short-circuited capacitor of tetragonal P4mm PbTiO3 (001) between a SrO-terminated SrRuO3(001) bottom electrode and a SrO-terminated SrVO3(001) top electrode, 17 cation planes thick, ending in TiO2, cubic perovskite SrRuO3 and cubic perovskite SrVO3 strained to fit the film, abrupt single-domain model, polarized away from the top interface, reached by spontaneous reversal from the opposite polarity, at the interface that the polarization points away from by r2SCAN+rVV10 (remark: not checked against measurements) -> d(outermost film cations–first electrode plane) 2.09 Å, buckling of the interfacial electrode plane 0.23 Å, total Bader charge in the interface-side half of the electrode slab 2.72 e/nm², average atoms-in-molecules (AIM) charge q(O) of the film's outermost oxygen -1.29 e, max. height of film O above the film's terminating cation layer 0.26 Å
zero-bias (short-circuit) capacitor with Pt(110) contacts on both faces of a P42/nmc Hf0.5Zr0.5O2(100) layer, 8 cation planes thick, ordered alloy, clamped to the polar phase's lattice, pseudocubic indices, fourfold axis in the plane along the polar phase's long axis, fcc Pt strained to fit the film, abrupt single-domain model, at the narrower of its two interfaces by r2SCAN+rVV10 (remark: not checked against measurements; the electrode is strained by up to 5.7%; an electrode reconstructed; the film reconstructed here) -> d(outermost film cations–first electrode plane) 2.59 Å, buckling of the interfacial electrode plane 0.69 Å, total Bader charge in the interface-side half of the electrode slab -0.55 e/nm², average atoms-in-molecules (AIM) charge q(O) of the film's outermost oxygen -1.14 e, max. height of film O above the film's terminating cation layer 1.14 Å
short-circuited capacitor of tetragonal P4mm PbZr0.5Ti0.5O3(001) with Co-terminated CoAl(001) electrodes, 17 cation planes thick, ending in (Zr,Ti)O2, ordered alloy, CsCl-type CoAl strained to fit the film, abrupt single-domain model, at the interface that the polarization points toward by r2SCAN+rVV10 (remark: not checked against measurements) -> d(outermost film cations–first electrode plane) 1.69 Å, buckling of the interfacial electrode plane 0.00 Å, total Bader charge in the interface-side half of the electrode slab -0.38 e/nm², average atoms-in-molecules (AIM) charge q(O) of the film's outermost oxygen -1.25 e, max. height of film O above the film's terminating cation layer -0.28 Å
short-circuited capacitor of tetragonal P4mm KNbO3(001) with Ir-terminated IrAl(001) electrodes, 16 cation planes thick, ending in NbO2 below and KO above, CsCl-type IrAl strained to fit the film, abrupt single-domain model, polarized toward the top interface, reached by spontaneous reversal from the opposite polarity, at the interface that the polarization points away from by r2SCAN+rVV10 (remark: not checked against measurements; the electrode is strained by up to 6.1%) -> d(outermost film cations–first electrode plane) 2.12 Å, buckling of the interfacial electrode plane 0.01 Å, total Bader charge in the interface-side half of the electrode slab 0.60 e/nm², average atoms-in-molecules (AIM) charge q(O) of the film's outermost oxygen -1.15 e, max. height of film O above the film's terminating cation layer 0.03 Å
TiN/o-ZrO2/TiN stack in short circuit ((001)-oriented Pca2_1 film, Ti-terminated (111) electrodes), 8 cation planes thick, rock-salt TiN strained to fit the film, abrupt single-domain model, polarization counted from cubic fluorite, with 1/2 O removed for each outermost cation at its top interface, polarized away from the top interface, at the interface that the polarization points away from by r2SCAN+rVV10 (remark: not checked against measurements) -> d(outermost film cations–first electrode plane) 2.79 Å, buckling of the interfacial electrode plane 0.13 Å, total Bader charge in the interface-side half of the electrode slab 2.76 e/nm², average atoms-in-molecules (AIM) charge q(O) of the film's outermost oxygen -1.41 e, max. height of film O above the film's terminating cation layer 1.73 Å
a shorted capacitor of polar (Pca21) Hf0.5Zr0.5O2 (001) between RuAl(110) electrodes, 8 cation planes thick, ordered alloy, CsCl-type RuAl strained to fit the film, abrupt single-domain model, polarization counted from cubic fluorite, with 1 O removed for each outermost cation at its top interface, polarized toward the top interface, at the interface that the polarization points toward by r2SCAN+rVV10 (remark: not checked against measurements; the film reconstructed here) -> d(outermost film cations–first electrode plane) 2.26 Å, buckling of the interfacial electrode plane 0.44 Å, total Bader charge in the interface-side half of the electrode slab -5.94 e/nm²
shorted MIM capacitor with a wurtzite Al0.67Sc0.33N(0001) dielectric and Mo(110) electrodes, 8 cation planes thick, ordered alloy with zigzag chains of the rarer cation, bcc Mo strained to fit the film, abrupt single-domain model, with W in place of the metal of the electrode's first plane at its top interface, polarized toward the top interface, at the interface that the polarization points away from by r2SCAN+rVV10 (remark: not checked against measurements) -> d(outermost film cations–first electrode plane) 2.55 Å, buckling of the interfacial electrode plane 0.29 Å, total Bader charge in the interface-side half of the electrode slab 3.37 e/nm², average atoms-in-molecules (AIM) charge q(N) of the film's outermost nitrogen -2.01 e, max. height of film N above the film's terminating cation layer 0.86 Å
a shorted capacitor of polar (Pca21) Hf0.5Zr0.5O2 (001) between Mo(110) electrodes, 8 cation planes thick, ordered alloy, bcc Mo strained to fit the film, abrupt single-domain model, polarization counted from cubic fluorite, with Mo in place of all the outermost cations and 1 O added for each outermost cation at its top interface, polarized toward the top interface, at the interface that the polarization points away from by r2SCAN+rVV10 (remark: not checked against measurements) -> d(outermost film cations–first electrode plane) 2.81 Å, buckling of the interfacial electrode plane 0.25 Å, total Bader charge in the interface-side half of the electrode slab 3.17 e/nm², average atoms-in-molecules (AIM) charge q(O) of the film's outermost oxygen -1.24 e, max. height of film O above the film's terminating cation layer 1.50 Å